a-InGaO (In:Ga = 1:1), O atom (bonded to 2 In and 1 Ga; 3.07 Å from the defect) at interstitial H (charge -1; as a hydroxyl; nearest metals Ga at 2.6 Å, In at 2.6 Å, In at 2.6 Å, Ga at 3.1 Å and In at 3.2 Å) | HSE06 on r2SCAN geometries (remark: such values missed their lab check; a learned potential made the glass; it may ionize in a larger cell; metals trap two of the electrons, and in HSE06 such forms are almost never as stable as charge +1; includes a lasting rearrangement of the glass) | ¹⁷O quadrupole coupling C_Q (eQV_zz/h): 5.66 MHz
zinc-blende GaP (F-43m, cubic), cadmium–oxygen defect pair (Cd_Ga–O_P), lowest-energy configuration for each charge state | r2SCAN (remark: not checked against measurements) | algebraically smallest eigenvalue of Pij, the elastic dipole tensor, in the -2 charge state with EF at the valence-band edge (positive if the crystal expands): -8.1 eV | intermediate principal value of the elastic dipole tensor (positive = expansive) for charge state -2, Fermi level at the VBM: -5.5 eV | largest eigenvalue of the defect force-dipole tensor at charge -2, with the Fermi level at the valence band edge (positive when the defect expands the lattice): 5.7 eV
monoclinic HfO2 (P21/c, monoclinic), vacancy–hydrogen defect pair (Va_O–H_i), 4-coordinate O site, mean O–Hf bond length 2.20 Å, spin-only moments 1 μB (charge 0) and 0 μB (charge -1), charge 0 in a higher-lying local minimum | DD-r2SCAN (remark: one charge is never the lowest (negative U); one vibration describes it poorly; the host also self-traps holes; such values missed their lab check) | full width at half maximum of the emission band at 0 K for hole capture at charge -1: 0.49 eV
Ta–O bond cleavage in TaO(OH)2-OTaO(OH)2 (Ta2O5 cluster model) by two HF molecules in aqueous solution, extra explicit H2O: 3, etchant: 1 mol/L, preassociated, pathway: metal binds incoming ligand first | ωB97M-V/C-PCM//B3LYP-D4 (remark: this method missed its lab check; no saddle was found, so a constrained structure stands in for it; includes the metal's uptake of water; the metal may hold too few waters; forms with a further bridge, which can be much lower, were left out) | Gibbs free energy of the fourth transition state (Ta-O bond cleavage) relative to the separated reactants at 25 °C: -136.5 kJ/mol
tantalum nitride Ta5N6 (P63/mcm, hexagonal), manganese-on-nitrogen substitution (Mn_N) | r2SCAN (remark: not checked against measurements; the ideal crystal is unstable in this method; a structure wasn't relaxed in its final electronic state; the lone guest isn't fully relaxed) | solution energy of Mn relative to bulk Mn and N2: 4.22 eV
individual Ni atom on the (111) surface of Au | r2SCAN+rVV10 | energy change on swapping places with a surface atom: -0.506 eV
clean Mo(110), surface Mo atom (bonded to 10 Mo, and to Ti and Br of the adsorbate; level with the adsorbate-free surface's top heavy atom; one of 4 alike) beside reacted TiBr4 (split into Br2Ti (on Mo) and 2 × Br (on Mo)), adsorbed at an areal density of 0.89/nm² | r2SCAN+rVV10 (remark: other products may be lower) | d_min(Mo–Mo): 2.68 angstrom | length of the longest molybdenum–molybdenum bond: 3.15 angstrom | bond length between surface Mo and adsorbate Ti: 2.61 angstrom | bond length between surface Mo and adsorbate Br: 2.70 angstrom
wurtzite GaN (P63mc, hexagonal), calcium–fluorine defect pair (Ca_Ga–F_i), charge -1, spin 1/2, about C1 symmetry, nucleus: Ca with 1 F at 2.19 Å and 4 N at 2.22 to 2.40 Å, part of the defect, 2.4 Å from the atom with the most spin | DD-PBE0 on HSE06 geometries | Voronoi spin population of the atom: 0.030 electrons
Si (Fd-3m), Se on Si's site at the Lomer edge dislocation, Burgers vector 1/2⟨110⟩, line along ⟨110⟩, glide plane (001), core structure: 5/7 ring, one defect per 15.4 Å of line | dielectric-dependent r2SCAN hybrid on r2SCAN geometries (remark: the same calculation in r2SCAN missed its lab check; may be much too strong, as the cell's other dislocations add to the shear; the crystal between the cell's cores is strongly sheared) | Eb to the dislocation (q = +1, Eb > 0 attractive): 0.94 eV
Si-C bond cleavage of the SiF3-CH2NH2 cluster by the HF2⁻ anion in aqueous solution (pristine or plasma-exposed low-k film model), 3 additional explicit water molecules, 1 M etchant, associative mechanism | ωB97M-V/SMD//B3LYP-D4 (remark: this method missed its lab check) | electronic part (gas phase) of the Gibbs activation barrier at 25 °C: 97.7 kJ/mol | continuum solvation correction ΔΔG_solv to the free-energy barrier at 25 °C: 40.6 kJ/mol | ZPE correction to the activation free energy at 25 °C: -15.0 kJ/mol | thermal enthalpy contribution to ΔG‡ at 25 °C: -0.7 kJ/mol | −TΔS‡ at 25 °C: -0.1 kJ/mol
α-cristobalite SiO2(101) with a single-silanol density of 4.9 nm⁻², band of the O-H stretch of weakly hydrogen-bonded OH bonded to Si (one mode per cell) at the reacting site after the step Zn-O-H* + Hf(NMe2)4 → Zn-O-Hf(NMe2)3* + HNMe2 (earlier: ZnMe2 binds at O-H and loses Me as CH4, then H2O replaces the grafted group's Me with OH, releasing CH4), 1.6 nm² surface cell | r2SCAN+rVV10 (remark: not checked against measurements; the product may have lower forms) | IR intensity per cell with the field normal to the surface: 17 km/mol
4H-SiC, aluminum-on-carbon substitution (Al_C), C_h site, net magnetic moment 2 μB when the charge is +1 and 1 μB when it is 0 | r2SCAN (remark: the same atoms are lower as another defect; the spin is unsure; such values missed their lab check) | E_rel (q = +1, from the q = 0 geometry): 0.34 eV | Huang–Rhys factor on the q = +1 potential energy surface, starting from the q = 0 structure: 5.2 | 1D effective phonon energy ħΩ, charge +1, +1/0 CCD: 57 meV | E_rel (q = 0, from the q = +1 geometry): 0.35 eV | Huang–Rhys factor on the q = 0 potential energy surface, starting from the q = +1 structure: 5.2 | 1D effective phonon energy ħΩ, charge 0, +1/0 CCD: 59 meV
threefold-coordinated Ge (three Ge neighbours) with added OH, close to the interface of HfO2 on Ge(001), at a depth of 0.6 Å in Ge, measured from interface 2 between its lower (001) face and HfO2 | HSE06 (remark: one site in one model; one charge is only metastable; a lower structure may be missing; the passivant also bonds to other atoms; a nearby site is lower; a lower state of another sort isn't counted; its depth differs with its charge; this method missed its lab check) | Et − Ev (0/-1), Ge: 1.63 eV
RuTi (Pm-3m), Cr on Ru's site | optB86b-vdW on r2SCAN geometries (remark: not checked against measurements) | heat of solution of chromium (references: bulk Cr and bulk Ru): 1.05 eV
clean β-Ga2O3(010) slab, surface Ga atom (bonded to H and 3 O; 0.1 Å above the adsorbate-free surface's top heavy atom) beside reacted GeH4 (split into GeH3 (on O) and H (on Ga)), adsorbed at an areal density of 0.73/nm² | PBEsol ΔSCF on r2SCAN+rVV10 geometries (remark: its lab check passed, but had no case like this; the surface is metastable, as it has a lower form; its calibration, in a metal, may not carry over; other products may be lower) | Ga 2p3/2 binding energy (referenced to the vacuum level of the adsorbate-free surface, calibrated to one measured line): 1122.89 eV
tetragonal (P42/nmc) Hf0.75Zr0.25O2 with Y on 12.5% of the cation sites and compensating vacancies on 3.12% of the O sites, stress-free, one quasi-random Hf21Zr7Y4O62 cell | PBEsol | min(apc, bpc, cpc): 5.093 angstrom | pseudocubic lattice parameter bpc, with apc ≤ bpc ≤ cpc: 5.095 angstrom | length of the longest pseudocubic cell edge: 5.122 angstrom
alpha-Al2O3, arsenic-on-aluminum substitution (As_Al), net magnetization 1 μB (q = -3), 0 μB (q = -4), metastable geometry for q = -3 | HISS (remark: one charge is never the lowest (negative U); an unsure charge correction; the carrier changes its orbital on the way; such barriers missed their lab check, and real ones can be far lower) | classical electron capture barrier at charge -3 from the configuration coordinate diagram: 0.00 eV | Marcus barrier height for electron trapping at the defect with charge -3: 0.01 eV
an O vacancy near the interface of SiO2 on the polar faces of 4H-SiC (model 3), 0.6 Å into the amorphous SiO2 from interface 2, the C face, (000-1), of 4H-SiC against SiO2, total charge +1, reaction: among the atoms of Si-H-C, a step that breaks C-H and Si-H and forms C-Si and O-H | HSE06 (remark: one path at one site in one model; the reactants have a lower arrangement; the products have a lower arrangement; not checked against measurements) | energy of the final state relative to the initial state: -0.45 eV
SrTiO3 with an amorphous structure, reaction Sr-O + H2 → Sr-H + H-O of one molecule with one Sr-O bond, d(Sr–O) = 2.47 Å, bond selected for a low-lying product, attacked Sr 8-fold coordinated by O, leaving O bonded to 1 Ti and 2 Sr, angles 102°, 117° to the bond | r2SCAN+rVV10 (remark: a learned potential made the glass; other bonds change too) | zero-point vibrational energy correction for the pre-reactive complex with respect to the separated molecule and glass: 0.18 eV
a-InGaO (In:Ga = 2:1), Ga atom (neighbours O at 1.81, 1.84 and 1.90 Å; H at 1.66 Å; nearest metal In at 3.06 Å; 1.66 Å from the defect) at an O vacancy holding two H (charge +2; as one H on metal and a hydroxyl; the missing O was bonded to 2 In and 2 Ga; nearest metals Ga at 1.9 Å, In at 2.2 Å, In at 2.3 Å, Ga at 3.3 Å and Ga at 3.5 Å) | HSE06 ΔSCF on r2SCAN geometries (remark: not checked against measurements; a learned potential made the glass; without the cell's charged background, about 0.2 eV higher per unit of positive charge) | Ga 2p core-level binding energy shift relative to the Ga average in the defect-free film: 0.24 eV
La2O3(0001) (hexagonal, hydroxylated, 10.0 OH/nm²), band of the La-O stretch of O bonded to Hf and three La (mixed with the La-O stretch of OH bonded to three La; the lower in wavenumber of 2 such; one mode per cell) at the reacting site after the step O-H* + O-HfCl3* → (O)2HfCl2* + HCl (earlier: HfCl4 binds at O-H and loses Cl as HCl), 1.2 nm² surface cell | PBEsol (remark: such values missed their lab check in r2SCAN+rVV10; one of several forms of this termination; the product may have lower forms; less sure, as it couples to atoms that were held) | harmonic normal-mode frequency: 297 1/cm
β-Si3N4(0001) functionalized with 6.0 NH2 and 6.0 NH per square nanometer, reaction N-H* + SiH3(NEt2) → N-SiH3* + HNEt2 (first ligand exchange), cell area 1.50 nm² | HSE06-D3(BJ)//r2SCAN+rVV10 (remark: r2SCAN+rVV10 missed its lab check on barriers) | energy barrier relative to the adsorbed reactants: 1.23 eV | saddle-point energy relative to the reactant asymptote: 0.64 eV | back-reaction barrier from the surface-bound products: 1.43 eV | effective barrier with desorption included (largest climb from any state to a later one along the reaction path): 1.23 eV
bixbyite-structure Y2O3(111) fluorinated to 3.1 F per nm², reaction Y* + PMe3(g) → Y(PMe3)* at a top Y atom (originally bonded to 3 O and 3 F), 1.94 nm² supercell | ωB97M-V//r2SCAN+rVV10 (remark: not checked against measurements; a state may be metastable) | reaction energy for uptake of the ligand: -0.72 eV
hafnium zirconium oxide HfZrO4 (Pc, monoclinic), nitrogen interstitial defect (N_i), net magnetization 0 μB (q = +5), 1 μB (q = +4), metastable geometry for q = +4 | HSE06 (remark: one charge is never the lowest (negative U); an unsure charge correction; a lower structure may be missing; such values missed their lab check) | E_rel (q = +5, from the q = +4 geometry): 1.68 eV | E_rel (q = +4, from the q = +5 geometry): 4.10 eV
intermetallic NbAl3 (I4/mmm, tetragonal), copper-on-aluminum substitution (Cu_Al), most stable of the symmetry-inequivalent sites | r2SCAN | partial charge on copper from Bader analysis: -1.01 e | atomic magnetic moment of copper: 0 μB | V_rel: -2.2 Å^3 | d_min(Cu-Al): 2.63 angstrom | d_min(Cu-Nb): 2.92 angstrom
a-GaZnO (Ga:Zn = 1:1), Ga atom (bonded to 4 O; 3.73 Å from the defect) at an O vacancy (charge 0; the missing O was bonded to 2 Ga and 1 Zn; nearest metals Ga at 1.5 Å, Ga at 1.7 Å, Ga at 3.5 Å, Ga at 3.6 Å and Zn at 3.6 Å) | r2SCAN (remark: such values missed their lab check; a learned potential made the glass; includes a lasting rearrangement of the glass) | C_Q (e²qQ/h) of ⁷¹Ga: 13.9 MHz | quadrupolar asymmetry parameter ηQ: 0.35
amorphous indium gallium zinc oxide with an atomic ratio of In:Ga:Zn = 2:3:1, O atom (bonded to 1 In, 2 Ga and 1 Zn; 2.76 Å from the defect) at an O vacancy holding two H (charge +2; as one H on metal and a hydroxyl; the missing O was bonded to 2 In and 1 Ga; nearest metals Ga at 1.8 Å, In at 2.1 Å, In at 2.5 Å, Ga at 2.9 Å and Zn at 3.1 Å) | r2SCAN (remark: not checked against measurements; a learned potential made the glass; without the cell's charged background, about 0.2 eV higher per unit of positive charge; with the core hole its sign may differ) | initial-state contribution to the O 1s binding energy shift from the average over O atoms in the defect-free film: 1.22 eV | initial-state oxygen 1s core-electron binding energy minus that of the same atom without the defect: 0.17 eV
single Zr adatom at a densely packed step edge of Ni(100) | transition-state theory on r2SCAN+rVV10 with RPBE's prefactor (remark: this method missed its lab check on barriers; the adatom is metastable, as it's lower once it enters or rearranges the surface) | Γ_hop per path for step descent at 25 °C: 1.6e-10 s⁻¹ | Γ_hop per path for step descent at 100 °C: 4.4e-06 s⁻¹ | Γ_hop per path for step descent at 250 °C: 0.50 s⁻¹ | Γ_hop per path for step descent at 400 °C: 320 s⁻¹
CdF2 bulk (Fm-3m), etch reaction CdF2(s) + HNMe2(g) → CdF(NMe2)(g) + HF(g) | r2SCAN+rVV10 | overall ΔE per removed atom: 3.89 eV
GaAs(100)-(2×2), ending in As dimers with one H each, C atom (in C5H16NSi, which has no bond to the surface; bonded to 3 H and Si; C-Si 1.85 Å; one of 2 alike) of reacted SiMe3(NMe2) (turned into C5H16NSi (with H from the slab, with no bond to the surface)), adsorbed at an areal density of 0.78/nm² | PBEsol ΔSCF on r2SCAN+rVV10 geometries (remark: its lab check passed, but had no case like this; other products may be lower) | C 1s binding energy (referenced to the vacuum level of the adsorbate-free surface, calibrated to one measured line): 289.72 eV
gaseous RhCp(vtms)(CO), name: carbonyl(cyclopentadienyl)(vinyltrimethylsilane)rhodium | ωB97M-V//ωB97X-D3(BJ) | energy change on structural relaxation of the cation after vertical ionization: -0.63 eV
bare Co(0001), C atom (bonded to H and 2 C, and to 2 Co of the surface; one of 2 alike) of intact adsorbed thiophene, coverage 1.19 per nm² | RPBE ΔSCF on r2SCAN+rVV10 geometries (remark: its lab check passed, but had no case like this; at best metastable, as a reacted form is lower) | binding energy of the C 1s photoemission line (zero at the Fermi level, calibrated using one measured line): 284.63 eV